With PBEsol, we obtain for molybdenum on the tantalum site in wolframite-type scandium tantalate in P2/c (site fraction 1/4) a ΔE_sub of 3.99 eV. With r2SCAN, we obtain for antimony on the selenium site in Ag2TeS2Se in Cmc2_1 (site fraction 1/4) a calculated largest Eg near the Fermi energy of 0.574 eV and a calculated gap between the highest occupied and lowest unoccupied levels of 0.000 eV. Calculations on a neutral lanthanum vacancy (8-fold site) in ordered Mg0.75Zn0.25La in P4/mmm (supercell of 32 atoms) with r2SCAN yield a mean radial shift ⟨Δr⟩ of the defect's first neighbours (negative if inward) of -0.332 Å and a largest displacement magnitude among host-lattice atoms of 0.344 Å. Calculations on ZnMn2C in P6_3/mmc with r2SCAN+rVV10 yield a mean density of states in a window of roughly ±0.4 eV centred on EF of 0.400 states/eV per atom, a spin polarization near the Fermi level of -35.05 % and a maximum spin magnetic moment on a single atom of 2.538 μB. With HSE06, we obtain for strontium on the calcium site in Au2Mg4Ca in P4_2/mnm (site fraction 1/4) a mean density of states in a window of roughly ±0.4 eV centred on EF of 0.342 states/eV per atom. With HSE06, we obtain for the (100) surface of CoI2O6 in P21 (10.8 Å film) a conduction band minimum below the vacuum level of 3.20 eV. With HSE06, we obtain for a (100)-oriented surface of Ni5Rh4 in I4/mmm (slab thickness = 15.5 Å) (remark: doubtful: it includes the strain energy of another functional's geometry) a surface energy γ of 1.78 J/m2. With r2SCAN, we obtain for the (100) surface of SrMnNiGe2 in I-4m2 (4.1 Å film) a surface energy γ of 1.07 J/m2. Calculations on a (10-10)-oriented surface of MnSrCs2Br6 in P-3m1 (slab thickness = 6.7 Å) with r2SCAN yield a surface energy γ of 0.09 J/m2. With HSEsol, we obtain for Co4IrFe in Pmmm (remark: not the ground state) a mean density of states in a window of roughly ±0.2 eV centred on EF of 0.360 states/eV per atom, a spin polarization near the Fermi level of -41.17 % and a maximum spin magnetic moment on a single atom of 3.191 μB. With r2SCAN, we obtain for Ti2WHfO8 in Cmmm a unit-cell parameter a of 6.615 Å, a lattice parameter b of 6.697 Å and a lattice parameter c of 6.051 Å. With r2SCAN+SOC, we obtain for InAg in P6/mmm (remark: doubtful: it includes the strain energy of another functional's geometry) a formation energy of -0.02 eV per atom. With WC, we obtain for Hf2ZrTi5N8 in R3m a mean density of states in a window of roughly ±0.4 eV centred on EF of 0.385 states/eV per atom. With PBEsol, we obtain for a sheet of CoTeS a calculated gap between the highest occupied and lowest unoccupied levels of 0.000 eV. Calculations on a neutral Ir vacancy in Ca2IrCuN in P4/mmm (30-atom cell) with r2SCAN+SOC yield a mean density of states in a window of roughly ±0.4 eV centred on EF of 0.363 states/eV per atom. Calculations on the (001) surface of LaPdIn2 in Cmcm (18.7 Å film) with mBEEF (remark: doubtful: it includes the strain energy of another functional's geometry) yield a surface energy γ of 1.00 J/m2.